Simulation summary

Experimentally, Al4Ba (I4/mmm) has a density of 3.54 g/cm³ (X-ray density). At the r2SCAN+rVV10 level, Al4Ba (I4/mmm) shows a D_calc of 3.48 g/cm³, a decomposition energy (negative if stable) of -104 meV/atom, a cohesive energy (E_coh) of 3.73 eV atom⁻¹ and a DOS at the Fermi level of 0.23 per eV per atom.